{"compound": "amorphous InGaZnO4 generated with a cooling rate of 270 K/ps", "system": "O atom (bonded to 1 In, 2 Ga and 1 Zn; 2.79 Å from the defect) at interstitial H (charge -1; as a hydroxyl; nearest metals Ga at 2.4 Å, In at 2.5 Å, Zn at 2.6 Å, In at 2.7 Å and Zn at 2.7 Å)", "method": "LAK on r²SCAN geometries", "remark": "such values missed their lab check; a learned potential made the glass; it may ionize in a larger cell; metals trap two of the electrons, and in HSE06 such forms are almost never as stable as charge +1; includes a lasting rearrangement of the glass", "¹⁷O NMR quadrupolar coupling parameter C_Q [MHz]": 2.32}